DFT results

With rev-vdW-DF2//r2SCAN+rVV10, we obtain for the reaction [C4H12NSi]* + Mo(CO)6 → [C4H12NSi]Mo(CO)5* + CO at a full inhibitor layer of bis(dimethylamino)dimethylsilane (bound by SiMe2(NMe2)2 + H* → SiC4H12N* + C2H7N; 2.1 per nm²), less one molecule per cell, on amorphous SiO2 film surface with an areal OH density of 4.1/nm² (1.45 nm² cell) (remark: not checked against measurements; an unconfirmed saddle; one patch of a glass that a learned potential made; the reference layer relaxed to a lower form; the slab has a lower form) an E_TS − E(separated reactants) of 1.26 eV and an E_a from the adsorbed state of 1.76 eV.

Calculations on the reaction O-[C4H12NSi]* + HfCl4 → O-HfCl3* + [C4H12NSi]Cl at a full inhibitor layer of bis(dimethylamino)dimethylsilane (bound by SiMe2(NMe2)2 + H* → SiC4H12N* + C2H7N; 2.0 per nm²), less one molecule per cell, on β-Si3N4(0001) with 6.0 OH and 6.0 NH per nm² (1.50 nm² cell) with optB88-vdW//r2SCAN+rVV10 (remark: not checked against measurements; the slab has a lower form) yield an E_TS − E(separated reactants) of 1.90 eV, an E_a from the adsorbed state of 3.65 eV, an energy of the adsorbed products relative to the separated reactants of -0.42 eV and a reaction energy to the fully separated products, referenced to the separated reactants of 0.55 eV.

With HSE06-D3(BJ)//r2SCAN+rVV10, we obtain for the reaction Mo(CO)6 → Mo(CO)5* + CO at a full inhibitor layer of aniline (bound by aniline + OH* → C6H6N* + H2O; 4.5 per nm²) on amorphous Al2O3 film surface with an areal OH density of 7.2/nm² (1.11 nm² cell) (remark: not checked against measurements; from a constrained structure, not a true saddle; one patch of a glass that a learned potential made; the slab has a lower form) an E_TS − E(separated reactants) of 7.50 eV and an E_a from the adsorbed state of 7.90 eV.

With r2SCAN+rVV10, we obtain for the reaction O-H* + HfCl4 → O-HfCl3* + HCl at a full inhibitor layer of trimethoxy(propyl)silane (bound by Si(nPr)(OMe)3 + H* → SiC5H13O2* + CH4O; 2.5 per nm²), less one molecule per cell, on amorphous HfO2 film surface with an areal OH density of 6.7/nm² (1.19 nm² cell) (remark: not checked against measurements; one patch of a glass that a learned potential made) an E_TS − E(separated reactants) of -1.03 eV, an E_a from the adsorbed state of 0.68 eV, a transition-state destabilization by the inhibitor (positive if raised), inhibited minus uninhibited surface at their respective best sites of 0.61 eV, an energy of the adsorbed products relative to the separated reactants of -1.42 eV and a reaction energy to the fully separated products, referenced to the separated reactants of -0.98 eV.

With rev-vdW-DF2//r2SCAN+rVV10, we obtain for the reaction MoCl5 → MoCl4* + Cl* at a full inhibitor layer of CF3COOH (bound by CF3COOH → C2OF3* + O* + ½ H2; 3.4 per nm²), less one molecule per cell, on clean tungsten (110) surface (1.48 nm² cell) (remark: not checked against measurements; from a constrained structure, not a true saddle) an E_TS − E(separated reactants) of -2.62 eV and a transition-state destabilization by the inhibitor (positive if raised), inhibited minus uninhibited surface at their respective best sites of 3.52 eV.

With r2SCAN+rVV10, we obtain for the reaction HfCpCl3 → C5H4Cl3Hf* + H* (by C-H scission; HfCpCl3 = trichloro(cyclopentadienyl)hafnium) at a full inhibitor layer of acetylacetone (enol) (bound by Hacac → C5H7O2* + ½ H2; 2.5 per nm²) on clean ruthenium (0001) surface (1.57 nm² cell) (remark: not checked against measurements; the inhibitors move aside, over an unknown barrier) an E_TS − E(separated reactants) of -0.34 eV, an E_a from the adsorbed state of 0.42 eV, a transition-state destabilization by the inhibitor (positive if raised), inhibited minus uninhibited surface at their respective best sites of 2.18 eV and an energy of the adsorbed products relative to the separated reactants of -1.38 eV.